Simulation summary

- bare monoclinic HfO2(001), surface Hf atom (bonded to 6 O; 0.8 Å below the adsorbate-free surface's top heavy atom) beside intact adsorbed CHF3, coverage 0.95 per nm²: r²SCAN on r²SCAN+rVV10 geometries (remark: the surface is metastable, as it has a lower form; a bond of the surface opens) Bader atomic charge q(Hf) in the electronic ground state 2.64 e, Q_Bader of Hf (final state, incl. core-hole charge) 2.78 e
- reaction Ti(CH3)2Cp2(g) + 2 SiH3CH3(g) → TiSi2(s) + 2 CpH(g) + 4 CH4(g): optB88-vdW//rev-vdW-DF2 (remark: this method missed its lab check, putting depositions too far uphill) reaction energy from total electronic energies -1.51 eV, reaction free energy ΔG(T = 200 °C, pi = 1 bar for each gas) -3.02 eV, reaction free energy ΔG(T = 300 °C, pi = 1 bar for each gas) -3.39 eV, reaction free energy ΔG(T = 400 °C, pi = 1 bar for each gas) -3.73 eV
- C6H6-precovered Mo(321) (1.2 C6H6 per nm²) with adsorbed HCOO, cell cross-section 1.67 nm^2: rev-vdW-DF2 q_ads (Bader) -0.73 e, change in work function due to adsorption -0.11 eV, top harmonic vibrational frequency of the adsorbed species 2959 cm⁻¹
- Si(111), with one OH on each top Si atom, etch step (*Si)3Si(OH) + HF(g) + H2O(g) → (*Si)2SiF(OH) + *SiH + H2O(g) (HF breaking the Si-Si back bond, with H2O as the proton's relay), 1.15 nm² cell: transition-state theory on HSE06-D3(BJ)//r²SCAN+rVV10 (remark: r2SCAN+rVV10 missed its lab check on barriers; a higher saddle may lie on the way) log10(k/s⁻¹) for barrier crossing from the adsorbed state at 25 °C -22.8, log10(k/s⁻¹) for barrier crossing from the adsorbed state at 250 °C -7.5, log10(k/s⁻¹) for barrier crossing from the adsorbed state at 600 °C 0.7
- Si-Si oxidation step for Si in HCl/H2O2/H2O solution (cluster model: Si(SiH3)3-SiH3), 3 extra explicit H2O, preassociated etchant at 1 mol/L, concerted oxidation: ωB97M-V/SMD//B3LYP-D4 (remark: this method missed its lab check) Eel(reactant complex) − Eel(separated reactants) -28.2 kJ/mol, electronic energy of the transition state relative to the separated reactants (2 Si-O bonds form, Si-Si breaks, O-O breaks and 2 H transfers) 73.8 kJ/mol, electronic energy of the post-reaction complex with respect to the separated reactants -506.6 kJ/mol
- AlH2(iPr-amd) adsorbed on Al/Cu-terminated θ-CuAl2(101), iPr-amd: N,N'-diisopropylacetamidinate: optB88-vdW//rev-vdW-DF2 (remark: the same calculation in rev-vdW-DF2 missed its lab check) adsorption energy ΔE_ads (exothermic negative) -1.39 eV, E_f (vs. Al(s), CH4(g), NH3(g), H2(g)) 4.55 eV
- rhombohedral bismuth triselenide, Pd dopant on a Bi site (Pd_Bi): r²SCAN+rVV10 (remark: this charge state isn't settled) Bader charge of the Pd atom in charge state -1 0.24 e
- indium zinc oxide (amorphous, 2 In per 1 Zn), O atom (neighbours Zn at 1.98 Å (which has 4 O), In at 2.07 Å (6 O), In at 2.25 Å (6 O)), pristine, quenched model 7, 1 eV broadening, energies calibrated against the measured ZnO peak: r²SCAN with half a core hole (remark: such values missed their lab check; a learned potential made the glass) oxygen K-edge XAS onset (0.25 Mb cross-section threshold) 530.92 eV, centroid energy of the O K-edge absorption spectrum between 528 and 548 eV 538.01 eV, position of the 1st of 3 absorption peaks at the O K edge 532.9 eV, energy of the 2nd of 3 maxima in the oxygen K-edge X-ray absorption spectrum 535.2 eV, energy of the 3rd of 3 peaks in the O K-edge XAS spectrum 537.0 eV
- β-Si3N4(0001) functionalized with 6.0 NH2 and 6.0 NH per square nanometer, reaction Al-N-H* + TiCl4 → Al-N-TiCl3* + HCl (next cycle's ligand exchange; following N-H* + AlMe3 → N-AlMe2* + CH4 and then N-AlMe2* + NH3 → N-AlMe(NH2)* + CH4 and then N-AlMe(NH2)* + NH3 → N-Al(NH2)2* + CH4; the grafted Al is bonded to one N and two NH2 of the surface), slab area 1.50 nm² per cell: HSE06-D3(BJ)//r²SCAN+rVV10 theoretical energy gap of the unreacted thin slab including surface states 4.17 eV, E_HOMO (slab, vs. vacuum, before reaction) -5.02 eV, position of the initial slab's lowest empty electronic state relative to E_vac -0.85 eV, theoretical thin-slab band gap including surface states after the reaction and removal of any gaseous product 3.53 eV, vacuum-referenced highest occupied level of the reacted slab once any volatile product has desorbed -6.59 eV, position of the reacted slab's lowest empty electronic state relative to E_vac after release of any product gas -3.06 eV
- surface reaction SiHCl3* → SiHCl2* + Cl* on CoSi (100), Co/Si-terminated, carrying 1.9 Cp per nm² beforehand, cell cross-section 1.56 nm^2: RPBE//rev-vdW-DF2 (remark: DFT didn't follow the whole path; it binds differently on the clean surface; the clean surface's cell may differ in width) transition-state energy relative to that on the clean surface, both referenced to the gas phase 0.66 eV
- clean (0001) surface of cobalt, C atom (bonded to 2 H and 2 C; one of 2 alike) of intact adsorbed butanal, coverage = 1.19/nm2: RPBE ΔSCF on r²SCAN+rVV10 geometries (remark: its lab check passed, but had no case like this; the hole is probably overscreened in this small cell; a charge-transfer final state, so the main line may lie higher) C 1s binding energy (referenced to the Fermi level, calibrated to one measured line) 285.03 eV
- diffusion of the pair of substitutional Al and a vacancy on Co sites along the Σ11 (113)[1-10] symmetric tilt grain boundary in fluorite CoSi2: RPBE (remark: not checked against measurements; the defect's lowest form includes an antisite, and might come apart; a path might leave an antisite behind; may depend on the cell's width; a lower path may exist) barrier height for diffusive migration along [1-10] 3.21 eV, barrier height for diffusive migration along [33-2] 3.21 eV, migration barrier along the easiest direction, referenced to bulk 0.87 eV, migration barrier in the easiest direction minus the bulk's, plus the segregation energy -0.89 eV
- Ga vacancy near the interface between HfO2 and GaN(0001), in GaN, 3.5 Å from interface 1 (GaN (0001), Ga face, against HfO2), 4 N neighbours: HSE06 hybrid DFT (remark: one site in one model; the defect moves or rebonds away from this site) net spin moment, q = +2 1 μ_B, minimum N–N distance across the vacancy (q = +2) 1.44 Å, maximum on-site spin moment from Hirshfeld partitioning, on N, charge state +2 0.59 μ_B
- amorphous Ga-Zn oxide (Ga:Zn = 1:1), O atom (bonded to 1 Ga and 3 Zn; 3.75 Å from the defect) at an O vacancy (charge 0; the missing O was bonded to 1 Ga and 3 Zn; nearest metals Zn at 1.4 Å, Zn at 1.8 Å, Zn at 2.1 Å, Ga at 2.2 Å and Ga at 3.5 Å): HSE06 on r²SCAN geometries (remark: such values missed their lab check; a learned potential made the glass) ¹⁷O quadrupole coupling constant (C_Q) -3.32 MHz
- initially bare α-Al2O3(0001), after replacing 7.3 O per nm² by S, 1.37 nm^2 surface supercell: r²SCAN+rVV10 (remark: a rebuilt layer, which a real surface needn't reach) mean net atomic charge (Bader) of added S with 3 Al neighbours -1.57 e, mean S-Al bond length for added S bonded to 3 Al 2.339 Å
- Al(Me-amd)Cl adsorbed on Al/Ru-terminated RuAl(110), Me-amd: N,N'-dimethylacetamidinate: optB88-vdW//rev-vdW-DF2 (remark: the same calculation in rev-vdW-DF2 missed its lab check) reaction energy of formation from solid aluminum and the gases CH4, NH3, HCl and H2 -0.16 eV